DFT results

- gas-phase reaction SnMe3(NEtMe) → SnMe3 + NEtMe: ωB97M(2)//PBE0-D3(BJ) (remark: not checked against measurements) enthalpy of bond dissociation at 298 K 272.5 kJ mol⁻¹
- amorphous 2:1:2 indium-gallium-zinc oxide, O atom (neighbours Ga at 2.01 Å (which has 6 O), In at 2.17 Å (6 O), Zn at 2.22 Å (5 O), In at 2.26 Å (5 O)), defect-free quenched configuration #4: LAK ΔSCF on r2SCAN geometries (remark: not checked against measurements; a learned potential made the glass) O 1s chemical shift in binding energy, referenced to the average of all O sites in the defect-free film -0.29 eV
- low-cristobalite SiO2 (101) facet carrying trimethylsilyloxy groups at 2.4/nm² and OH at 2.4/nm², B atom (in BCl2; bonded to 2 Cl, and to C of the surface) of reacted BCl3 (split into CH3BCl2 (with CH3 from the slab, with no bond to the surface) and Cl (on Si)), adsorption density 0.61 nm⁻²: r2SCAN on r2SCAN+rVV10 geometries (remark: one of several forms of this termination; other products may be lower) ground-state q_Bader(B) 2.02 e
- amorphous Ga2O3, O vacancy (charge +1; the missing O was bonded to 3 Ga; nearest metals Ga at 1.5 Å, Ga at 1.8 Å, Ga at 2.3 Å, Ga at 3.2 Å and Ga at 3.3 Å): HSE06 (remark: not checked against measurements; a learned potential made the glass) energy of charge state q minus the mean energy of states q−1 and q+1 (q is never stable when positive) 1.01 eV
- substitutional Mn on the Al sublattice at the (211) twin boundary in θ-CuAl2, Γ = 1/0.74 atoms/nm²: r²SCAN (remark: not checked against measurements) Rice-Wang change in cleavage work per impurity atom (negative when embrittling), impurity left in place on cleavage 0.53 eV, change in work of separation per unit area (solute left in its as-cleaved position) 0.12 J/m2, energy to transfer the solute from a substitutional site in bulk CuAl2 to the free-surface site where cleavage leaves it 0.11 eV
- surface reaction CH3NC_ads → CH2NC_ads + H_ads on single-crystal Ru(0001): RPBE//rev-vdW-DF2 energy barrier for the surface reaction from the adsorbed initial state 0.96 eV
- tetragonal perovskite PbTiO3, Ta_i defect: r2SCAN with HSE06 band edges (remark: a lower state may be missing; spin-orbit coupling matters here, and is left out; less sure for a partly filled d or f shell; an unsure finite-size correction; the host's gap is unsure; the guest may have taken a host atom's site) (+5/+4) CTL above the VBM 1.91 eV, (+5/+4) CTL below the CBM 1.15 eV
- Y_Mo–V_S complex in free-standing monolayer 2H-MoS2: rev-vdW-DF2 (remark: such values missed their lab check) (+1/0) CTL above the VBM -0.05 eV, (+1/0) CTL below the CBM 1.78 eV, position of the +1/0 defect transition level relative to E_vac -6.21 eV
- gaseous butane, C atom (bonded to 3 H and C; one of 2 alike), gas phase, single molecule: RPBE ΔSCF on r2SCAN+rVV10 geometries C 1s XPS binding energy on the vacuum scale with single-line experimental calibration 290.44 eV, C 1s CLS relative to C coordinated to 4 H in an isolated CH4 molecule -0.40 eV
- gas-phase reaction WOF4 + CH3OH → WO(CH3O)F3 + HF: transition-state theory with Eckart tunneling on ωB97M-V//ωB97X-D3(BJ) (remark: this method missed its lab check on rates) log10 of the per-collision reaction probability at 100 °C in the high-pressure limit -4.8, log10 of the per-collision reaction probability at 200 °C in the high-pressure limit -4.8, log10 of the per-collision reaction probability at 300 °C in the high-pressure limit -4.8, log10 of the per-collision reaction probability at 400 °C in the high-pressure limit -4.8
- polar o-HfO2 with 12.5% of the cations replaced by Tb and 3.12% of the O sites left vacant as compensation, at zero stress, single quasirandom Hf28Tb4O62 supercell without domain walls, tensor axes: 1 long axis, 3 along P (P = 0 in fluorite): r2SCAN+rVV10 (remark: not checked against measurements) piezoelectric stress coefficient e33 -0.78 C/m², piezoelectric stress coefficient e31 -0.16 C/m², piezoelectric stress coefficient e32 -1.09 C/m², piezoelectric stress coefficient e15 0.24 C/m², piezoelectric stress coefficient e24 0.66 C/m²
- surface reaction AlBr3_ads → AlBr2_ads + Br_ads on single-crystal Mo(111): r2SCAN+rVV10//rev-vdW-DF2 (remark: this method puts whole depositions too far uphill) ΔEr (each adsorbed species calculated separately) -0.44 eV
- amorphous 4:1:1 indium-gallium-zinc oxide, O atom (neighbours In at 2.10 Å (which has 4 O), Zn at 2.13 Å (5 O), In at 2.27 Å (6 O), In at 2.29 Å (4 O); 3.31 Å from the defect) at an O vacancy holding one H (charge 0; as H on metal; the missing O was bonded to 2 In, 1 Ga and 1 Zn; nearest metals Zn at 1.9 Å, In at 1.9 Å, Zn at 2.7 Å, In at 2.7 Å and In at 3.5 Å): r²SCAN (remark: not checked against measurements; a learned potential made the glass; it may ionize in a larger cell; this form is never the stable one in HSE06) oxygen-17 isotropic hyperfine coupling (HFC) -63.8 MHz, smallest-magnitude principal value of the ¹⁷O hyperfine tensor -54.4 MHz, ¹⁷O HFC tensor principal value of intermediate magnitude -54.6 MHz, ¹⁷O hyperfine principal value (largest in magnitude) -82.4 MHz
- gas-phase formation of WHF5 and SiH3SiH2F from WF6 and Si2H6 via ligand exchange: ωB97M-V//ωB97X-D3(BJ) (remark: not checked against measurements) activation enthalpy at 298 K relative to the separated reactants on the singlet surface 111.4 kJ mol⁻¹
- Ge, O_Ge defect, total magnetic moment 1 μB for q = -1 and 0 μB for q = -2: HSE06 (remark: it has rearranged away from the named sites; such energies were too low in their lab check) Eem^vert (e⁻ capture, initial q = -1) 0.07 eV, E_opt (vertical), electron photoionization to the conduction band from charge -2 0.33 eV, vertical PL energy, valence band hole captured by the defect at q = -2 0.46 eV, vertical photoionization energy for hole emission from charge state -1 0.72 eV
- amorphous In-Ga-Zn oxide (In:Ga:Zn = 2:1:1), Zn atom (bonded to 4 O; 3.07 Å from the defect) at interstitial H (charge -1; as a hydroxyl; nearest metals Ga at 2.5 Å, Ga at 2.6 Å, In at 2.8 Å, Ga at 3.1 Å and Ga at 3.1 Å): LAK on r2SCAN geometries (remark: such values missed their lab check; a learned potential made the glass; it may ionize in a larger cell; metals trap two of the electrons, and in HSE06 such forms are almost never as stable as charge +1; includes a lasting rearrangement of the glass) ⁶⁷Zn C_Q 20.1 MHz
- amorphous HfO2 surface with an initial OH density of 6.7 nm⁻², after uptake of 3.3 HCl nm⁻², removal of one surface atom as H2O(g), surface unit cell of 1.20 nm²: HSE06//r2SCAN+rVV10 (remark: not checked against measurements; a rebuilt layer, which a real surface needn't reach; an upper bound; one patch of a glass that a learned potential made) ΔE_removal at the most favorable site found, with any ligands drawn from the surface 0.58 eV
- monoclinic ZrO2 (P21/c), Ar migration by the interstitial mechanism, path: the lowest for long-range travel within one plane, charge 0: r²SCAN (remark: a rival form or path lies close; it may have changed its form; not checked against measurements) hopping barrier for (001) biaxial strain of -2% 2.656 eV
- aqueous conversion of [Pb(C3H4N2)(H2O)4]²⁺ (roughly square pyramidal, singlet, ligand bound by 1 ring N, protonated at ring N) to [Pb(C3H4N2)(H2O)2]²⁺ (trigonal pyramidal, singlet, ligand bound by 1 ring N, protonated at ring N), balanced by liquid water; ligand, in any protonation state: pyrazole: PBE0-D3(BJ)/SMD//B3LYP-D4 with no outer waters (remark: not checked against measurements) ΔG° at 25 °C -3.7 kJ mol⁻¹
- ZnO (P6_3mc, no. 186), interstitial sodium at a prismatic stacking fault lying in the (11-20) plane, displacement vector 1/2[1-101], charge state +1: PBEsol on r2SCAN geometries (remark: not checked against measurements) ΔE_seg, most favourable site in the fault, negative values favouring segregation -1.618 eV
- amorphous Si3N4 film surface with NH2 and NH site densities of 4.3 and 4.3 nm⁻², respectively, reaction N-H* + HfCl4 → N-HfCl3* + HCl at a full inhibitor layer of dichlorodimethylsilane (bound by SiMe2Cl2 + H* → SiC2H6Cl* + HCl; 2.6 per nm²), less one molecule per cell,, lateral cell area 1.16 nm², under 10 Pa of gas: transition-state theory on rev-vdW-DF2//r2SCAN+rVV10 (remark: not checked against measurements; from a constrained structure, not a true saddle; its edge-sharing tetrahedra may be unusually reactive; one patch of a glass that a learned potential made; the products lie above the transition state; the slab has a lower form; with estimated vibrations) log10 of the net rate per site in s⁻¹ at 150 °C, ignoring competing reactions -0.9, log10 of the net rate per site in s⁻¹ at 250 °C, ignoring competing reactions 1.1, log10 of the net rate per site in s⁻¹ at 350 °C, ignoring competing reactions 0.9
- amorphous 3:1:1 indium-gallium-zinc oxide, O atom (bonded to 2 In, 1 Ga and 1 Zn; 2.62 Å from the defect) at interstitial H (charge +1; as a hydroxyl; nearest metals Ga at 2.5 Å, Zn at 2.6 Å, In at 2.7 Å, In at 2.9 Å and In at 3.1 Å): r²SCAN (remark: not checked against measurements; a learned potential made the glass; without the cell's charged background, about 0.2 eV higher per unit of positive charge; with the core hole its sign may differ) initial-state contribution to the O 1s binding energy shift from the average over O atoms in the defect-free film 0.21 eV, initial-state chemical shift of the O 1s XPS binding energy from the same atom's defect-free value -0.09 eV
- amorphous InGaZnO4, interstitial H (charge 0; as H on metal; nearest metals Zn at 1.6 Å, In at 2.0 Å, Zn at 2.5 Å, Zn at 2.7 Å and Ga at 3.0 Å): LAK on r2SCAN geometries (remark: not checked against measurements; a learned potential made the glass; the structure isn't a minimum in HSE06; this form is never the stable one in HSE06) standard deviation σ of the entire In, Ga and H hyperfine pattern in ESR 22.0 mT, standard deviation σ of the entire In, Ga and H hyperfine pattern in ESR after removing the nucleus with the largest contribution 10.4 mT, spin participation ratio (as a fraction of a cell of about 170 atoms) 0.081
- InN, In vacancy, q = -3, w/o free-carrier scattering, directional avg.: r2SCAN + T-matrix and Boltzmann transport (remark: this method missed its lab check on dopants that give free carriers; the defect's scattering is probably a little low; a lower structure may have been missed; this charge state may not be the stable one) defect concentration for a 10% reduction in lattice thermal conductivity at 300 K 2.1e+18 cm⁻³, defect concentration for a 50% reduction in lattice thermal conductivity at 300 K 2.7e+19 cm⁻³
- a shorted capacitor of tetragonal (P4mm) PbTiO3 (001) between MoO2-ended SrMoO3(001) electrodes, 17 cation planes thick, ending in PbO, cubic perovskite SrMoO3 strained to fit the film, abrupt single-domain model: LDA on r2SCAN+rVV10 geometries (remark: not checked against measurements; sensitive to the k-mesh; carriers spilled into the film in r2SCAN+rVV10, so barriers and fields reflect a pinned band edge, not the interface) normal component of the electric field within the film (negative if directed against the polarisation) -2.6 MV/cm
- pristine W(110), reaction [C8H20NSi]* + HfCl4 → Cl* + [C8H20NSi]HfCl3* at a full inhibitor layer of butyl(dimethylamino)dimethylsilane (bound by SiMe2(nBu)(NMe2) → SiC8H20N* + ½ H2; 2.0 per nm²), less one molecule per cell,, 1.48 nm² surface unit cell: optB88-vdW//r2SCAN+rVV10 (remark: not checked against measurements; from a constrained structure, not a true saddle) apparent barrier (transition state vs. separated reactants) 0.42 eV, energy barrier with respect to the adsorbed state 1.13 eV
- H-covered Ge(001)-2×1, with one C atom as the first atom's partner in its dimer, reaction H* + H* → H2(g) (recombinative desorption) at neighbouring atoms of two dimers in one row (Ge-H and Ge-H), 2.56 nm² cell: HSE06-D3(BJ)//r2SCAN+rVV10 with a ωB97M-V cluster correction (remark: not checked against measurements) energy change of reaction, final state = separated products 1.78 eV, ΔE_rxn (adsorbed products, before desorption) 1.69 eV, energy of desorption of the gaseous product 0.08 eV
- aqueous [Fe(S2O3)(H2O)5]⁺, octahedral, sextet, ligand bound by 1 S; ligand, in any protonation state: thiosulfate: ωB97M-V/SMD//B3LYP-D4 with no outer waters Fe–S(ligand) Wiberg bond index 0.74, lowest Fe–H2O bond order (Wiberg) 0.16, WBI_max(Fe–OH₂) 0.24
- gas-phase reaction WF6 + SiH(OSiH3)3 → W(Si(OSiH3)3)F5 + HF, second reactant: a molecular model of a hydride; surface modeled: silica: ωB97X-D3(BJ) molar activation entropy from infinitely separated reactants along the singlet reaction path at 1 bar and 298 K -168.7 J/(mol K), zero-point energy correction to the activation enthalpy from separated reactants (singlet pathway) -2.9 kJ mol⁻¹
- AlSb, O_Sb defect: DD-RSH-CAM (remark: spin-orbit coupling matters here, and is left out; a charge may not be stable; this method missed its lab check) (-1/-2) CTL above the VBM 1.79 eV, (-1/-2) CTL below the CBM 0.00 eV
- gaseous Lu(OH), name: hydroxolutetium: ωB97M-V without VV10//ωB97X-D3(BJ) (remark: not checked against measurements) mean static electronic polarisability 15.8 Å3
- monoclinic (P21/c) ZrO2 with Al on 6.25% of the cation sites and compensating vacancies on 1.56% of the O sites, clamped to the polar phase's (001) plane at +3% biaxial strain, in its own lowest orientation, one quasi-random Zr30Al2O63 cell: PBEsol (remark: not checked against measurements) average low-frequency dielectric constant at constant strain 20.1, εr,⊥ (static, clamped), long axis and twofold axis in the film's plane 22.2, one third of the trace of the optical dielectric tensor 5.14, lowest principal static dielectric constant at constant strain 17.4, intermediate principal low-frequency dielectric constant at constant strain, ionic plus electronic 20.7, largest principal low-frequency dielectric constant, clamped (fixed strain) 22.4